{"compound": "Ca2Sc2Sb2P (1 0 0) surface", "space_group": "I4/mmm, #139", "system": "9.7 Å film", "method": "HSE06", "calculated band gap [eV]": 0.00}
{"compound": "ordered Ga0.5Al0.5As", "space_group": "P3m1, #156", "method": "SCAN+rVV10", "calculated widest gap near the Fermi level [eV]": 1.093, "calculated gap between filled and empty levels [eV]": 1.093}
{"compound": "HfZr2B6", "space_group": "P6/mmm", "system": "Ti substituting for Zr, 1 in 12", "method": "MACE-MPA-0 (machine-learned potential)", "substitution energy [eV]": 0.16}
{"compound": "Cd5S3Se2", "space_group": "Imm2", "method": "mTASK", "calculated band gap [eV]": 2.44}
{"compound": "Ba4NiO6", "space_group": "R-3c, #167", "system": "neutral Li_i defect, 44-atom cell", "method": "r2SCAN+rVV10", "net spin moment of the cell [μB]": 1, "largest spin moment on one atom [μB]": 0.818}
{"compound": "Co4PdNi (11-20) surface", "space_group": "P-6m2, #187", "system": "7.6 Å film", "method": "EAM (force field)", "surface energy [J/m2]": 2.00}
{"compound": "Ag2CuSnS4", "space_group": "I-4, #82", "method": "SG4", "density of states within about 0.4 eV of the Fermi level [states/eV per atom]": 0.565}
{"compound": "SrGaBi", "space_group": "Pnma", "system": "(110) surface, 8.4 Å film", "method": "r2SCAN+SOC", "density of states within about 0.2 eV of the Fermi level [states/eV per atom]": 0.251}